Simulation summary

We ran DFT-PBEsol on LiLaAu2Zn2 (C2/m) and found that its density of states within about 0.4 eV of the Fermi level is 0.520 states/eV per atom, its shear modulus (Hill average) is 20.92 GPa, its Young's modulus (Hill average) is 57.80 GPa, its Poisson's ratio (Hill average) is 0.381, its longitudinal speed of sound in a polycrystal is 3.362 km/s and its transverse speed of sound in a polycrystal is 1.473 km/s. When TiInSn (P21/m) is calculated with r2SCAN-L, the density of states within about 0.4 eV of the Fermi level is 0.583 states/eV per atom. When Hf incorporated on the La sublattice (Hf_La) (14-fold site) in Ir2La3 (No. 148) (1 in 18) is calculated with r2SCAN+SOC, the density of states within about 0.4 eV of the Fermi level is 0.771 states/eV per atom. We ran DFT-PBEsol on Pd substituting for Ir (site 1 of 2) in TaWIr3Co3 (Amm2) (1 in 12) and found that its density of states within about 0.4 eV of the Fermi level is 0.715 states/eV per atom, its spin polarisation near the Fermi level is -1.31 %, its net spin moment of the cell is 2.296 μB and its largest spin moment on one atom is 0.541 μB. When N7NbTi3Zr3 (No. 8) is calculated with r2SCAN+rVV10, the density of states within about 0.4 eV of the Fermi level is 0.382 states/eV per atom. We ran DFT-PBEsol on a neutral Ga vacancy (V_Ga) (site 1 of 7) in Ga13Mg3 (No. 38) (32-atom cell) and found that its density of states within about 0.4 eV of the Fermi level is 0.400 states/eV per atom. When a neutral Ge-on-Ti antisite defect (Ge_Ti) (14-fold site) in GeSi2Ti5 (No. 69) (32-atom cell) is calculated with DFT-r2SCAN, the density of states within about 0.4 eV of the Fermi level is 0.857 states/eV per atom. When Ta2Si (ditantalum silicide) (No. 140) is calculated with DFT (LDA), the density of states within about 0.4 eV of the Fermi level is 0.603 states/eV per atom. When Sc2Zr2Se3S3 (Pm) is calculated with AM05, the density of states within about 0.4 eV of the Fermi level is 0.308 states/eV per atom. We ran OFR2 on a neutral S-on-Se antisite in Ta2ReS5Se (Cm) (36-atom cell) and found that its density of states within about 0.4 eV of the Fermi level is 0.410 states/eV per atom. We ran DFT (LDA) on Pb incorporated on the In sublattice (Pb_In) (next to 2 Hg and 4 Te) in HgIn2Te2 (No. 2) (1 in 12) and found that its density of states within about 0.4 eV of the Fermi level is 0.353 states/eV per atom. When a neutral Te vacancy (V_Te) (site 1 of 2) in GeLa8S3Te4 (No. 166) (32-atom cell) is calculated with DFT-PBEsol, the density of states within about 0.4 eV of the Fermi level is 0.549 states/eV per atom.